Computed values

At the transition-state theory on optB88-vdW//r2SCAN+rVV10 level, the reaction [C6H6N]* + GaMe3 → Me* + [C6H6N]GaMe2 (GaMe3 = trimethylgallium) at a full inhibitor layer of aniline (bound by aniline + OH* → C6H6N* + H2O; 4.2 per nm²), less one molecule per cell, on amorphous HfO₂ with 6.7 OH/nm² (1.19 nm² cell, gas at 10 Pa) (remark: not checked against measurements; from a constrained structure, not a true saddle; one patch of a glass that a learned potential made; the products lie above the transition state; with estimated vibrations) shows a decadic logarithm of the rate coefficient in s⁻¹ for reaction out of the adsorbed state at 250 °C of -2.4.
According to transition-state theory on optB88-vdW//r2SCAN+rVV10, the reaction Mo(PhEt)2 → C16H19Mo* + H* (by C-H scission; Mo(PhEt)2 = bis(ethylbenzene)molybdenum) on amorphous MoO₃ with 4.1 OH/nm² (model of the native oxide on Mo) (1.46 nm² cell, gas at 10 Pa) (remark: r2SCAN+rVV10 missed its lab check on sticking probabilities; a higher saddle may lie on the way; a lower path may exist; one patch of a glass that a learned potential made; with estimated vibrations) has a decadic logarithm of the rate coefficient in s⁻¹ for reaction out of the adsorbed state at 250 °C of -10.8.
At the transition-state theory on optB88-vdW//r2SCAN+rVV10 level, the reaction HfCl4 → HfCl3* + Cl* at a full inhibitor layer of butanethiol (bound by BuSH → C4H9S* + ½ H2; 5.6 per nm²), less one molecule per cell, on bare Cu(110) (1.08 nm² cell, gas at 10 Pa) (remark: not checked against measurements; from a constrained structure, not a true saddle; the inhibitors move aside, over an unknown barrier; the top may be a constrained point on the way into the layer; with estimated vibrations) shows a decadic logarithm of the rate coefficient in s⁻¹ for reaction out of the adsorbed state at 250 °C of -1.0.
At the transition-state theory on optB88-vdW//r2SCAN+rVV10 level, the reaction Ru(tmm)(CO)3 → Ru(tmm)(CO)3* (between the inhibitors; Ru(tmm)(CO)3 = tricarbonyl(trimethylenemethane)ruthenium) at a full inhibitor layer of butanal (bound by butanal → C4H7O* + ½ H2; 4.0 per nm²), less one molecule per cell, on bare W(110) slab (1.48 nm² cell, gas at 10 Pa) (remark: not checked against measurements; from a constrained structure, not a true saddle; the inhibitors move aside, over an unknown barrier; the top may be a constrained point on the way into the layer; the top may be too high; with estimated vibrations) shows a decadic logarithm of the rate coefficient in s⁻¹ for reaction out of the adsorbed state at 250 °C of -2.0.
At the transition-state theory on rev-vdW-DF2//r2SCAN+rVV10 level, the reaction MoO2Cl2 → MoO2Cl* + Cl* at a full inhibitor layer of aniline (bound by aniline + OH* → C6H6N* + H2O; 4.9 per nm²), less one molecule per cell, on hydroxylated w-ZnO(0001) with 5.6 bridging OH nm⁻² (1.44 nm² cell, gas at 10 Pa) (remark: not checked against measurements; from a constrained structure, not a true saddle; the polar slab has an unscreened field; the top may be a constrained point on the way into the layer; the top of the way in, as none of the reaction's own was located; with estimated vibrations) shows a decadic logarithm of the rate coefficient in s⁻¹ for reaction out of the adsorbed state at 400 °C of 9.2.
At the transition-state theory on HSE06-D3(BJ)//r2SCAN+rVV10 level, the reaction Ge-H* + RuCp2 → Ge-Ru(C5H5)* + CpH (RuCp2 = bis(cyclopentadienyl)ruthenium) on Si₀.₅Ge₀.₅(100)-(2×1) with the dangling bond of each dimer atom saturated by one H (1.22 nm² cell, gas at 10 Pa) (remark: r2SCAN+rVV10 missed its lab check on sticking probabilities; one random arrangement of the alloy; with estimated vibrations) shows a decadic logarithm of the rate coefficient in s⁻¹ for reaction out of the adsorbed state at 250 °C of -5.5.
At the transition-state theory on optB88-vdW//r2SCAN+rVV10 level, the reaction N-H* + Hf(NMe2)4 → N-Hf(NMe2)3* + HNMe2 (Hf(NMe2)4 = tetrakis(dimethylamido)hafnium) at a full inhibitor layer of (3-aminopropyl)triethoxysilane (bound by APTES → SiC9H22NO3* + H*; 1.7 per nm²) on a-Si₃N₄ slab terminated by NH₂ (4.3 nm⁻²) and NH (4.3 nm⁻²) (1.16 nm² cell, gas at 10 Pa) (remark: not checked against measurements; an unconfirmed saddle; its edge-sharing tetrahedra may be unusually reactive; one patch of a glass that a learned potential made; the reference layer relaxed to a lower form; the slab has a lower form; with estimated vibrations) shows a decadic logarithm of the rate coefficient in s⁻¹ for reaction out of the adsorbed state at 250 °C of 2.6.
At the transition-state theory on rev-vdW-DF2//r2SCAN+rVV10 level, the reaction NiCp2 → Ni(C5H5)* + C5H5* (NiCp2 = bis(cyclopentadienyl)nickel) at a full inhibitor layer of aniline (bound by aniline → C6H6N* + ½ H2; 4.5 per nm²) on bare TiN(100) surface (1.78 nm² cell, gas at 10 Pa) (remark: not checked against measurements; from a constrained structure, not a true saddle; its electronic state is in doubt; with estimated vibrations) shows a decadic logarithm of the rate coefficient in s⁻¹ for reaction out of the adsorbed state at 250 °C of -63.2.